At the r²SCAN level, a germanium substitutional on silicon (4-fold site) in Sr$_2$MgAu$_4$Si$_3$ (P$\bar{4}$m2, tetragonal) (1 in every 12 substituted) shows a density of states within about 0.4 eV of the Fermi level of 0.367 states/eV per atom. According to GGA-PBEsol, a neutral strontium-site vacancy in double perovskite Sr$_2$CoNbO$_6$ (Fm$\bar{3}$m, cubic) (supercell size: 40 atoms) has a net spin moment of the cell of 2.001 μB and a largest spin moment on one atom of 0.374 μB.